When Mg$_2$PtGa$_3$ (Cmcm) is calculated with r2SCAN, the E$_f$ is -0.40 eV/atom. When Ni$_2$TiRe$_2$TeO$_{14}$ (R3) is calculated with r2SCAN+U+rVV10, the largest atom-resolved magnetic moment is 1.72 μB, the net magnetization is 0.00 T and the energy advantage of parallel spin alignment over the best alternative arrangement is -3 meV per magnetic atom. We ran r2SCAN on Ca$_{13}$Al$_{14}$ (C2/m) and found that its E$_f$ is -0.30 eV/atom. We ran r2SCAN on the VMoReN$_3$(0001) surface (R-3m) and found that its E$_{surf}$ is 1.68 J/m².